{"compound": "B2 MnPd", "space_group": "Pm-3m", "system": "+2.4% biaxial strain in the (001) plane, other dimensions held", "method": "PET-OMat-S (machine-learned potential)", "remark": "not the ground state", "E_strain [meV atom⁻¹]": 13.01, "direction-averaged in-plane stress σ_ip (positive for tension) [GPa]": 5.502}
{"compound": "C18H12", "space_group": "C2/c", "system": "at 2 GPa", "method": "rVV10", "harmonic mean of the directional hole effective masses [m_0]": 1.583}
{"compound": "CaCoNi2Ga4", "space_group": "R-3m", "method": "PBEsol", "remark": "without LO-TO splitting", "ω_max(Γ) [cm⁻¹]": 251}
{"compound": "Ba2NiAg3Si2", "space_group": "P3m1", "system": "on the lattice of Ba2NiCu3Si2", "method": "PBEsol", "remark": "doubtful", "G_Hill [GPa]": 32.51, "stiffness matrix element C11 [GPa]": 173.6, "stiffness matrix element C12 [GPa]": 77.87, "Poisson's ratio (Voigt–Reuss–Hill average)": 0.355, "longitudinal sound velocity v_l (polycrystalline) [km s⁻¹]": 4.445, "polycrystalline shear wave velocity [km s⁻¹]": 2.109}
{"compound": "NiAs-type magnesium selenide", "method": "r2SCAN", "stiffness matrix element C33 [GPa]": 150.4, "stiffness matrix element C44 [GPa]": 30.23, "Poisson's ratio (Voigt–Reuss–Hill average)": 0.262, "longitudinal sound velocity v_l (polycrystalline) [km s⁻¹]": 5.287, "polycrystalline shear wave velocity [km s⁻¹]": 3.003, "elastic Debye temperature θ_D [K]": 362.8}
{"compound": "ZnSc2SnO6", "space_group": "R3", "method": "SevenNet-l3i5 (machine-learned potential)", "incompressibility [GPa]": 145}
{"compound": "CoPtGeSi3", "space_group": "R3m", "method": "HSE06", "ΔE_f [eV atom⁻¹]": -0.36}
{"compound": "Co2AlSi2", "space_group": "P-3m1", "system": "-2% biaxial strain in the (0001) plane", "method": "HSE06", "calculated band gap E_g [eV]": 0.00}
{"compound": "C11b niobium disilicide", "space_group": "I4/mmm", "system": "+2.25% shear strain between [100] and [001]", "experiment": "unstrained NbSi2 (P6222): band gap 0 eV (a metal, no gap)", "method": "HSE06", "calculated band gap E_g [eV]": 0.00}
{"compound": "Cu2MnSiS3Se", "space_group": "Cm", "system": "on the lattice of Cu2CdSiS3Se", "method": "revTPSS", "net spin moment [μ_B/atom]": 0.62}
{"compound": "Al2SSe2", "space_group": "Cc", "system": "on the lattice of Ga2SSe2", "method": "HSE06", "calculated minimum direct band gap [eV]": 3.689}
{"compound": "Mg3CdZnSeTe4", "space_group": "Cm", "method": "r2SCAN", "average volume per atom [A^3/atom]": 31.5}
{"compound": "LaLu2Ni4Zn2", "space_group": "C2/m", "method": "r2SCAN", "average volume per atom [A^3/atom]": 17.5}
{"compound": "Na2CoSe2", "space_group": "Ibam", "system": "spins parallel", "method": "LDA", "net spin moment [μ_B/atom]": 0.20}
{"compound": "BeCdSiO4", "space_group": "I-4", "method": "TM", "ΔE_f [eV atom⁻¹]": -2.38}
{"compound": "Hf4Fe4Cu2Rh2AlIn3", "space_group": "Fmm2", "system": "-0.5% biaxial strain in the (001) plane", "method": "PBEsol", "distance from Al to its farthest first-shell neighbor [Å]": 2.630, "out-of-plane strain normal to (001) [%]": 0.625}
{"compound": "Ge3SiC", "space_group": "Cm", "method": "r2SCAN", "ΔE_f [eV atom⁻¹]": 0.35}
{"compound": "Ti4CoNiAl5", "space_group": "Pm", "system": "-1% biaxial strain in the (010) plane", "method": "PBEsol", "DOS near E_F (about ±0.4 eV) [states/eV per atom]": 0.604, "E_strain [meV atom⁻¹]": 2.344, "direction-averaged in-plane stress σ_ip (positive for tension) [GPa]": -2.553}
{"compound": "RuMn2Al3", "space_group": "P4/mmm", "method": "SevenNet-l3i5 (machine-learned potential)", "stiffness matrix element C44 [GPa]": 88.54, "Poisson's ratio (Voigt–Reuss–Hill average)": 0.290, "longitudinal sound velocity v_l (polycrystalline) [km s⁻¹]": 5.974, "polycrystalline shear wave velocity [km s⁻¹]": 3.248, "elastic Debye temperature θ_D [K]": 457.8}
{"compound": "FeCo3Ni3", "space_group": "Cm", "method": "r2SCAN", "DOS near E_F (about ±0.2 eV) [states/eV per atom]": 0.899, "spin polarization near the Fermi level [%]": -69.78, "largest single-site spin moment (m_max) [μ_B]": 2.904}
{"compound": "Hf2ZrNbS8", "space_group": "P3m1", "system": "+0.8% uniaxial strain along [1-100]", "method": "rev-vdW-DF2", "average volume per atom [A^3/atom]": 21.5}
{"compound": "Ca6SnSiO2", "space_group": "P4/mmm", "method": "r2SCAN", "G_Hill [GPa]": 52.71, "isotropic Young's modulus in the Voigt–Reuss–Hill (VRH) scheme [GPa]": 123.7, "stiffness matrix element C11 [GPa]": 135.1, "stiffness matrix element C12 [GPa]": 24.99, "stiffness matrix element C13 [GPa]": 29.07}
{"compound": "carbon diselenide", "space_group": "Pbcn", "method": "G0W0+BSE", "exciton binding energy (lowest direct state) [eV]": 1.961, "RI at 589 nm (incl. excitons)": 1.956}
{"compound": "VNi5", "space_group": "C2/m", "method": "PBEsol", "DOS near E_F (about ±0.2 eV) [states/eV per atom]": 1.030}